{"compound": "bare AlN(10-10)", "system": "C atom (bonded to 3 H and Al; one of 2 alike) of intact adsorbed AlMe3, coverage 1.08 per nm²", "method": "r²SCAN on r²SCAN+rVV10 geometries", "remark": "at best metastable, as a reacted form is lower", "Bader charge of C (ground state) [e]": -0.72, "Bader charge of C (with the core hole, counting its charge) [e]": -1.38, "adsorbate's gain of Bader electrons with the core hole (which overstates the charge transfer)": 0.11, "range of the initial-state C 1s shifts over the like atoms (highest less lowest) [eV]": 0.11}
{"compound": "He–Br pair (neutral atoms, isolated)", "system": "energetically lowest electronic state obtained", "method": "scalar-relativistic r²SCAN", "highest occupied orbital energy (0.07 Å apart) [eV]": -2.40, "highest occupied orbital energy (0.1 Å apart) [eV]": -2.39, "highest occupied orbital energy (0.125 Å apart) [eV]": -2.38, "highest occupied orbital energy (0.15 Å apart) [eV]": -2.38, "highest occupied orbital energy (0.2 Å apart) [eV]": -2.37, "highest occupied orbital energy (0.25 Å apart) [eV]": -2.38}
{"compound": "the reaction chain-C6* → CCCC* + C2* on Ru/Si-terminated CsCl-type RuSi(110)", "system": "chain-C6: a chain of bare carbon atoms", "method": "rev-vdW-DF2", "remark": "the surface itself rearranges; a much lower path may exist", "C-C distance in the transition state (breaking bond) [Å]": 2.19, "magnitude of the transition state's imaginary frequency (rigid slab) [cm-1]": 221, "net Bader charge on the adsorbate in the transition state [e]": -3.10, "zero-point correction to the forward barrier [eV]": -0.05}
{"compound": "OH-terminated amorphous HfO2 (6.7 OH nm⁻²)", "system": "reaction [C4H9O3P]H* + Hf(MeCp)2Me(OMe) → [C4H9O3P]Hf(MeCp)2(OMe)* + CH4 (Hf(MeCp)2Me(OMe) = methoxo(methyl)bis(methylcyclopentadienyl)hafnium) at a full inhibitor layer of butylphosphonic acid (bound by BuPO3H2 + OH* → PC4H10O3* + H2O; 3.3 per nm²), less one molecule per cell,, 1.19 nm² surface unit cell", "method": "HSE06-D3(BJ)//r²SCAN+rVV10", "remark": "not checked against measurements; one patch of a glass that a learned potential made", "reaction energy (from the separated reactants to the adsorbed products) [eV]": -2.34, "reaction energy (from the separated reactants to the separated products) [eV]": -2.13}
{"compound": "bare (100) face of TiN", "system": "inhibitor layer of hexafluoroacetylacetone (enol) (bound by Hhfac → C5HO2F6* + ½ H2), 1.78 nm² surface unit cell", "method": "rev-vdW-DF2//r²SCAN+rVV10", "remark": "r2SCAN+rVV10 missed its lab check on layers' densities and losses; its electronic state is in doubt", "reaction energy per added molecule (from 0 to 0.6 per nm²) [eV]": -2.62, "reaction energy per added molecule (from 0.6 to 1.1 per nm²) [eV]": -2.56, "reaction energy per added molecule (from 1.1 to 1.7 per nm²) [eV]": -2.53, "reaction energy per added molecule (from 1.7 to 2.2 per nm²) [eV]": -2.27}
{"compound": "amorphous In-Ga-Zn-O (In:Ga:Zn = 1:3:2)", "system": "Ga atom (bonded to 4 O; 2.64 Å from the defect) at interstitial H (charge -1; as H on metal; nearest metals Zn at 1.8 Å, In at 1.8 Å, Ga at 2.6 Å, Zn at 2.9 Å and Zn at 3.0 Å)", "method": "LAK on r²SCAN geometries", "remark": "such values missed their lab check; a learned potential made the glass; usually not the lowest form at this charge", "quadrupole coupling C_Q of ⁷¹Ga [MHz]": -15.9}
{"compound": "reactant complex of the gas-phase ligand exchange Ni(CH2CHCH2)Cp + Al(CH3)2Cl → NiCpCl + Al(CH2CHCH2)(CH3)2", "system": "singlet spin state", "method": "ωB97X-D3(BJ)", "remark": "spin-contaminated", "Ni-C distance (bond that the reaction breaks) [Å]": 1.97, "Ni-C Mayer bond order (bond that the reaction breaks)": 2.02, "Al-Cl distance (bond that the reaction breaks) [Å]": 2.15, "Al-Cl Mayer bond order (bond that the reaction breaks)": 1.02, "Ni-Cl distance (bond that the reaction forms) [Å]": 3.62, "Ni-Cl Mayer bond order (bond that the reaction forms)": 0.02}
{"compound": "gas-phase dissociative electron attachment e⁻ + SeH(NEtMe) → SeH⁻ + NEtMe", "method": "PBE0-D3(BJ)//ωB97X-D3(BJ)", "remark": "not checked against measurements", "thermochemical threshold energy at 0 K [eV]": -0.15}
{"compound": "bare Ru(0001)", "system": "tricarbonyl(2,3-dimethylbutadiene)ruthenium adsorbed on a full inhibitor layer of 3-hexyne (bound by hexyne → C6H9* + ½ H2; 3.2 per nm²), 1.57 nm² cell", "method": "r²SCAN+rVV10", "shortest distance from the molecule's O to an inhibitor's H [Å]": 2.54, "height of the precursor's Ru above the undisturbed layer's top heavy atom [Å]": 2.8, "net Bader charge of the adsorbed molecule [e]": -0.01}
{"compound": "gaseous RuCp(SiH3)(CO)2", "system": "name: dicarbonyl(cyclopentadienyl)(silyl)ruthenium", "method": "ωB97M-V//ωB97X-D3(BJ)", "change in the cation's energy on relaxing from the neutral's geometry [eV]": -0.62}
{"compound": "SiBrCl adsorbed on Si/Ti-terminated C54-TiSi2(131) (axes a < b < c)", "method": "rev-vdW-DF2", "remark": "some starts fell apart, so it may be short-lived", "net Bader charge on the adsorbate [e]": -0.78, "work function change on adsorption (one adsorbate per 1.11 nm²) [eV]": 0.32, "highest harmonic wavenumber of the adsorbate [cm-1]": 342}
{"compound": "amorphous In-Ga-Zn-O (In:Ga:Zn = 1:1:4)", "system": "Zn atom (bonded to 4 O; 3.85 Å from the defect) at an O vacancy holding one H (charge +1; as H on metal; the missing O was bonded to 2 Ga and 1 Zn; nearest metals Zn at 1.9 Å, Ga at 1.9 Å, Ga at 1.9 Å, Ga at 3.2 Å and Ga at 3.4 Å)", "method": "r²SCAN", "remark": "such values missed their lab check; a learned potential made the glass", "quadrupole coupling C_Q of ⁶⁷Zn [MHz]": 17.6, "field-gradient asymmetry η": 0.37}
{"compound": "alpha-Al2O3", "space_group": "R-3c", "system": "Br migration by the interstitial mechanism, path: the lowest for long-range travel, charge +1", "method": "r²SCAN", "remark": "a rival form or path lies close; it may have changed its form; not checked against measurements", "migration barrier at +2% biaxial strain in the (001) plane [eV]": 1.830}
{"compound": "F in place of one Ni atom 0.5 Å below the Ni/Si-terminated NiSi(111) surface", "system": "axes b < a < c, F relaxes off the site", "method": "r²SCAN+rVV10 on rescaled rev-vdW-DF2 geometries", "remark": "the same calculation in rev-vdW-DF2 missed its lab check on pure metals; a host atom moved far off its site; metastable, as the impurity lies lower away from the site", "substitution energy (F taken from gaseous HF minus ½ H2, Ni returned to ferromagnetic solid Ni) [eV]": 0.11, "segregation energy (from the like site 4.0 Å deep, negative if this site is favored) [eV]": -3.15}
{"compound": "AlMe2Cl adsorbed on bare Si(111), with adatoms and rest atoms (2×2)", "system": "not dissociated, surface concentration 0.65E14 cm-2", "method": "r²SCAN+rVV10", "remark": "this method missed its lab check; partly dissociated, with a bond stretched by over 18%; at best metastable, as a reacted form is lower in r2SCAN+rVV10", "adsorption energy (against half a free [AlMe2Cl]2 molecule) [eV]": -0.82}
{"compound": "gas-phase dissociative ionization e⁻ + nOctSH → CH3CH2CH2CH2CH2CH2CH2CH2S + H⁺ + 2 e⁻", "system": "parent molecule: 1-octanethiol", "method": "ωB97M-V//ωB97X-D3(BJ)", "remark": "not checked against measurements", "thermochemical threshold energy at 0 K [eV]": 17.12}
{"compound": "InGaZnO4", "space_group": "P2/m", "system": "vacancy–Sn defect pair (v_{Ga}–Sn_{In}), Ga and Zn ordered in rows, charge -1, spin 1/2, on the In site with 6 O at a mean 2.19 Å, about C1 symmetry, nucleus: O with 2 Ga at 1.90 to 1.91 Å and 1 Zn at 1.99 Å, 2.59 Å from the atom with the most spin", "method": "r²SCAN on HSE06 geometries", "remark": "in a test radical the isotropic part was over 25% off the all-electron value", "isotropic ¹⁷O hyperfine coupling a [MHz]": -6.46, "axial ¹⁷O hyperfine coupling b (A∥ = a + 2b) [MHz]": -7.94}
{"compound": "fully strained (unrelaxed in-plane) epitaxial Zn layer on V(100)", "system": "film thickness 1 ML", "method": "r²SCAN+rVV10", "remark": "the slab's magnetism may be an artefact", "work function [eV]": 4.30, "shortest distance from the first layer to substrate V [Å]": 2.64, "Bader charge per atom of the first layer [e]": -0.35, "magnitude of the top layer's Hirshfeld spin moment per atom [μB]": 0.09}
{"compound": "polar orthorhombic HfO2 with Ti substituting for 6.25% of the cations", "system": "(001) epitaxial film, -3% biaxial strain, alloy modeled by one Hf30Ti2O64 SQS", "method": "DFT-LDA", "remark": "not checked against measurements", "mean static permittivity (at fixed strain)": 20.6, "static permittivity normal to the film (at fixed strain)": 21.1, "mean optical permittivity": 5.35, "static permittivity along the long axis a (at fixed strain)": 18.5, "static permittivity along b (at fixed strain)": 22.1, "static permittivity along the polar axis c (at fixed strain)": 21.1}
{"compound": "HCN → CN + H (gas phase)", "system": "parent molecule: hydrogen cyanide", "method": "PBE0-D3(BJ)//ωB97X-D3(BJ)", "remark": "not checked against measurements", "bond dissociation energy at 0 K [eV]": 5.42}
{"compound": "the reaction Al(N(CH3)2)(hfac)* → Al(hfac)* + N(CH3)2* on Al-terminated θ-CuAl2(001)", "system": "hfac: hexafluoroacetylacetonate", "method": "RPBE//rev-vdW-DF2", "remark": "this method puts whole depositions too far uphill", "reaction energy (each species adsorbed separately) [eV]": 1.17}
{"compound": "monoclinic ZrO2", "space_group": "P21/c", "system": "Sn on Zr's site, in its lowest form at each charge", "method": "HSE", "remark": "not checked against measurements", "transition level above valence band (0/-2) [eV]": 4.44, "pressure coefficient of the transition level's height above the valence band (0/-2) [meV/GPa]": 43, "pressure coefficient of the transition level's depth below the conduction band (0/-2) [meV/GPa]": -47}
{"compound": "gaseous dichlorobis(cyclopentadienyl)hafnium (HfCp2Cl2)", "system": "Hf atom (bonded to 2 Cl and 10 C), isolated molecule", "method": "r²SCAN on r²SCAN+rVV10 geometries", "Bader charge of Hf (ground state) [e]": 2.19, "Bader charge of Hf (with the core hole, counting its charge) [e]": 2.08}
{"compound": "gaseous V(iPr)Cl3", "system": "name: trichloro(isopropyl)vanadium", "method": "ωB97M-V//ωB97X-D3(BJ)", "V 3d share of the extra electron's orbital in the relaxed anion [%]": 81, "Cl 3p share of the extra electron's orbital in the relaxed anion [%]": 15, "root-mean-square radius of the extra electron's orbital in the relaxed anion [Å]": 1.3}
{"compound": "gas-phase dissociative ionization e⁻ + SnH3(NHMe) → SnH2(NHMe) + H⁺ + 2 e⁻", "method": "PBE0-D3(BJ)//ωB97X-D3(BJ)", "remark": "not checked against measurements", "thermochemical threshold energy at 0 K [eV]": 16.53}
{"compound": "gas-phase dissociative ionization e⁻ + MeSH → SMe⁺ + H + 2 e⁻", "system": "parent molecule: methanethiol", "method": "PBE0-D3(BJ)//ωB97X-D3(BJ)", "remark": "not checked against measurements", "thermochemical threshold energy at 0 K [eV]": 12.65}
{"compound": "monoclinic (P21/c) ZrO2 with Ce on 6.25% of the cation sites", "system": "stress-free, one quasi-random Zr30Ce2O64 cell", "method": "r²SCAN+rVV10", "remark": "not checked against measurements", "energy relative to the polar Pca21 phase [meV per formula unit]": -20.3}
{"compound": "single Cr atom on free-standing graphene with a six-atom vacancy (one ring removed) whose 6 edge atoms are substituted by N", "system": "adsorption site, 66-atom periodic sheet", "method": "r²SCAN+rVV10", "work function (on the atom's side) [eV]": 3.98}
{"compound": "amorphous In-Ga-Zn-O (In:Ga:Zn = 5:1:6)", "system": "O atom (neighbours Ga at 1.84 Å (which has 4 O), In at 2.13 Å (6 O), In at 2.27 Å (6 O); 3.88 Å from the defect) at an O vacancy holding one H (charge +1; as H on metal; the missing O was bonded to 1 In, 1 Ga and 1 Zn; nearest metals Ga at 1.8 Å, Zn at 2.0 Å, In at 2.5 Å, Zn at 3.3 Å and In at 3.8 Å)", "method": "LAK ΔSCF on r²SCAN geometries", "remark": "not checked against measurements; a learned potential made the glass; without the cell's charged background, about 0.2 eV higher per unit of positive charge", "core-level O 1s binding-energy shift (relative to its element's mean in the defect-free film) [eV]": 0.16}
{"compound": "a free-standing (010) film of 6 cation layers cut from monoclinic (P21/c) Hf0.5Zr0.5O2", "system": "Hf and Zr in alternate planes, with 2 H2O taken up on each face per 27 Å² cell", "method": "LDA on r²SCAN+rVV10 geometries", "remark": "not checked against measurements; sensitive to the arrangement of H", "magnitude of the difference between its faces' vacuum levels [eV]": 0.01}
{"compound": "cyclo[C(CH2CH3)(SiH)CHCHCHCH]* → cyclo[C(CH2CH3)(Si)CHCHCHCH]* + H* on the Si-terminated (111) surface of NiSi2", "method": "r²SCAN+rVV10//rev-vdW-DF2", "remark": "not checked against measurements", "reaction energy (each species adsorbed separately) [eV]": 0.09}
{"compound": "alpha-Si3N4", "space_group": "P31c", "system": "interstitial As", "method": "r²SCAN with HSE06 band edges", "remark": "a lower state may be missing; an unsure finite-size correction; the host's gap may be too narrow", "transition level above valence band (+3/+2) [eV]": 0.84, "transition level below conduction band (+3/+2) [eV]": 5.29}